Computed values

rhombohedral YScP$_{2}$ [R-3m] by DFT-r2SCAN => C$_{abs}$/V of a small sphere in water (400–700 nm) 13 μm²/μm³, C$_{abs}$/V of a small sphere in water (700–1350 nm) 4.1 μm²/μm³
Sr4Nb3MoO12 [Im-3m] by r²SCAN+U => bulk elastic modulus 179 GPa
monoclinic Pr$_{2}$Fe$_{2}$Si$_{2}$C [C2/m] by DFT-r2SCAN (remark: With all its spins parallel, the crystal lies 77 meV per spin above this order in r2SCAN, which is far less than in the model. So its spins don't follow the model, and none of these values can be relied on) => paramagnetic Curie temperature θ$_{p}$ with 4f moments omitted -909 K
tetragonal Sc$_{2}$AuGa [P4/mmm] by DFT-r2SCAN => average QTAIM atomic volume of Sc 11.5 Å³, average QTAIM atomic volume of Au 28.8 Å³, average QTAIM atomic volume of Ga 24.9 Å³
tetragonal SrEuSi$_{2}$N$_{4}$ [I-4] by DFT-r2SCAN => N 2p PDOS per atom integrated over occupied states 4.5, nitrogen 2p band centre (filled states only, valence band top at zero) -4.68 eV
monoclinic SrV$_{6}$O$_{11}$ [P2$_{1}$/m] by r²SCAN+U => V 3d PDOS per atom integrated over occupied states 3.1, vanadium 3d band centre (filled states only, valence band top at zero) -3.25 eV, O 2p PDOS per atom integrated over occupied states 5.0, oxygen 2p band centre (filled states only, valence band top at zero) -4.74 eV
tetragonal Y$_{2}$NiZnC [P4/mmm] by DFT-r2SCAN => unscreened plasma energy of the conduction electrons 4.05 eV, smallest principal value of unscreened ħω_p 3.83 eV, position of the lowest plasmon resonance 14.02 eV, solar absorptance of an opaque sample 44 %, visible light transmittance of a 10 nm film 30 %, spectral width of the hyperbolic regime 0.00 eV
monoclinic C$_{2}$H$_{2}$N$_{6}$ [P2$_{1}$/c] by DFT-HSE06 => theoretical bandgap energy 4.5 eV
orthorhombic La$_{2}$AgIn [Pmm2] by DFT-r2SCAN => C$_{abs}$/V of a small sphere in water (400–700 nm) 20 μm²/μm³, C$_{abs}$/V of a small sphere in water (700–1350 nm) 4.7 μm²/μm³
tetragonal CrPd$_{5}$Au$_{2}$ [I4/mmm] by DFT-r2SCAN (remark: metallic, and in good metals electrons carry most of the heat) => bulk modulus divided by modulus of rigidity 3.27, compressional wave velocity 4.27 km s⁻¹, speed of sound (transverse waves) 1.99 km s⁻¹, Debye sound velocity v$_{D}$ 2.24 km s⁻¹, Debye temperature θ$_{D}$ 268 K, κ$_{L}$,min 0.74 W/m·K
monoclinic YMg$_{3}$Ag$_{2}$ [C2/m] by DFT-r2SCAN => unscreened plasma energy of the conduction electrons 4.39 eV, smallest principal value of unscreened ħω_p 3.60 eV, position of the lowest plasmon resonance 10.97 eV, plasmonic figure of merit −ε′/ε″ at 633 nm 0.79, solar absorptance of an opaque sample 27 %, visible light transmittance of a 10 nm film 28 %
tetragonal SrPtGa$_{6}$ [P4/mmm] by DFT-r2SCAN => average QTAIM atomic volume of Sr 19.0 Å³, average QTAIM atomic volume of Pt 23.7 Å³, average QTAIM atomic volume of Ga 18.8 Å³